Simulation summary

rev-vdW-DF2//r²SCAN+rVV10 gives the reaction O-H* + SiMe2(NMe2)2 → O-SiMe(NMe2)2* + CH4 (first ligand exchange) on SiO2(101) surface (α-cristobalite) bearing 4.9 OH/nm² as single silanols (1.63 nm² surface cell) (remark: r2SCAN+rVV10 missed its lab check on barriers) a ΔE‡ (from the adsorbed state) of 1.93 eV, a saddle-point energy relative to the separated reactants of 1.02 eV, a reverse activation energy from the adsorbed products of 2.96 eV and an energetic span of the reaction path, desorption included (largest rise from any state to a later one) of 1.93 eV.